[r2SCAN] amorphous In-Ga-Zn-O (In:Ga:Zn = 2:3:1), In atom (with a share of the trapped electrons; neighbours O at 2.11, 2.17 and 2.20 Å; nearest metal In at 2.98 Å; 2.42 Å from the defect) at interstitial H (charge -1; as a hydroxyl; nearest metals Zn at 2.2 Å, In at 2.4 Å, In at 2.6 Å, In at 2.8 Å and Ga at 3.3 Å) (remark: such values missed their lab check, which had only other elements; a learned potential made the glass; metals trap two of the electrons, and in HSE06 such forms are almost never as stable as charge +1): ¹¹⁵In nuclear quadrupole coupling constant (C_Q) = -348 MHz, quadrupolar asymmetry parameter ηQ = 0.28
[HSE06 on r2SCAN geometries] a-InGaZnO4 (cooling rate 3 K/ps), In atom (bonded to 6 O and 1 H; to 6 O without the defect; 2.11 Å from the defect) at an O vacancy with one H 2.2 Å away (charge -1; as H on metal; the missing O was bonded to 2 Ga and 1 Zn; the metals nearest to the vacant site are Ga at 1.6 Å, Ga at 1.6 Å, Zn at 2.1 Å, Ga at 3.2 Å and Zn at 3.4 Å) (remark: such values missed their lab check, which had only other elements; a learned potential made the glass; metals trap two of the electrons, and in HSE06 such forms are almost never as stable as charge +1): ¹¹⁵In nuclear quadrupole coupling constant (C_Q) = 122 MHz